DFT results

* tetragonal In3Ga3As2P4 (I-42d), wavelength: 670, thickness: 2000, diameter: 20, bias: 3, gap: HSE06, bands: semilocal: HSE06, with r2SCAN's spin-orbit correction computed bandgap of the photodiode absorber 1.48 eV